{"formula": "V_O near the a-SiO2/a-InGaZnO4 interface, model 2", "case": "d = 2.1 Å from interface 2 into a-InGaZnO4, first shell 1 Ga / 2 In / 1 Zn", "xc": "HISS", "remark": "one site in one model; a metastable level in HSE06; the glass itself may hold the carrier; a charge may be bound only by the small cell; the same calculation in HSE06 missed its lab check", "transition level above valence band of amorphous InGaZnO4 (+1/0) [eV]": 3.11}
{"formula": "near-interfacial H_i defect in an a-Al2O3/a-InGaZnO4 stack", "case": "d = 5.2 Å from interface 2 into a-Al2O3, bonding: 1 O (q = +1), 3 Al (q = -1)", "xc": "r2SCAN", "remark": "one site in one model; a metastable level in HSE06; its depth differs with its charge; the same calculation in HSE06 missed its lab check", "transition level above valence band of amorphous InGaZnO4 (0/-1) [eV]": 1.36}